| Crystal | Space group | Case | Theory | Remark | Ionization energy [eV] |
|---|---|---|---|---|---|
| FeC6Sn2N6 | P-3 | sheet, 2 layers | r2SCAN+D3(BJ) | - | 5.58 |
| pyrite-type PbO2(001) surface | - | 10.8 Å thick layer | PBEsol+D3(BJ) | - | 7.37 |
| tetragonal CaRbCsCl4(100) surface | No. 107 | 10.6 Å thick layer | HSE06 hybrid DFT | - | 7.03 |
| hexagonal La2O3(10-11) surface | No. 164 | 8.9 Å thick layer | GGA-PBEsol | - | 2.36 |
| PbCl2 | - | slab cut parallel to the (001) plane, ~9 Å thick | r2SCAN+rVV10 | - | 7.04 |
| monoclinic Tl2TeCl2Br4(110) surface | No. 12 | 11.9 Å thick layer | GGA-PBEsol | - | 6.51 |
| AlAuClBr3 | - | sulfur on the bromine site (site 2 of 3) in a sheet, substituted fraction x = 1/18 | HSE06 hybrid DFT | doubtful | 7.46 |
| tetragonal CdRb2F2Cl2(100) surface | No. 139 | 4.6 Å thick layer | DFT-LDA | - | 6.49 |
| MoO2Cl2 | - | fluorine on the oxygen site (site 2 of 2) in a sheet, substituted fraction x = 1/8 | r2SCAN meta-GGA | - | 6.70 |
| trigonal TlYGeBr6(11-20) surface | No. 149 | 7.2 Å thick layer | HSE06 hybrid DFT | - | 7.32 |
| monoclinic RuTiO3(001) surface | No. 11 | 13.4 Å thick layer | GGA-PBEsol | - | 5.21 |
| monoclinic NbCa2N3(001) surface | No. 15 | 10.5 Å thick layer | r2SCAN meta-GGA | - | 3.67 |
| NpSeO5 | - | Sc substituting for Np in a sheet, 1 in 4 | SOGGA | - | 7.56 |
| Ac4CoCl5 | Immm | (100) surface, 4.0 Å film | r2SCAN+rVV10 | - | 2.69 |
| perovskite HfSrS3(100) surface | No. 62 | 7.0 Å thick layer | GGA-PBEsol | - | 6.05 |
| tetragonal AlInCu2S4(100) surface | No. 121 | 10.8 Å thick layer | WC | - | 4.69 |
| trigonal TlScGeBr6(11-20) surface | No. 149 | 10.5 Å thick layer | GGA-PBEsol | - | 6.32 |
| Li2BaSrSb2 | P-3m1 | (11-20) surface, 7.2 Å film | DFT-LDA | - | 3.74 |
| tetragonal Ag2BeI4(101) surface | No. 121 | 16.7 Å thick layer | GGA-PBEsol | - | 5.93 |
| Eu2RuH6 | Fm-3m | (110) surface, 5.2 Å film | HSE06 hybrid DFT | - | 3.55 |
| monoclinic Nb2Mg2O7(110) surface | No. 12 | 15.5 Å thick layer | r2SCAN+SOC | - | 7.53 |
| rhombohedral Zn2CdMg2Se5(11-20) surface | No. 160 | 4.1 Å thick layer | HISS | - | 6.68 |
| monoclinic GaCaLiN2(010) surface | No. 14 | 6.9 Å thick layer | r2SCAN meta-GGA | - | 4.04 |
| monoclinic Ge5S2SeTe2(010) surface | No. 8 | 4.0 Å thick layer | WC | - | 4.87 |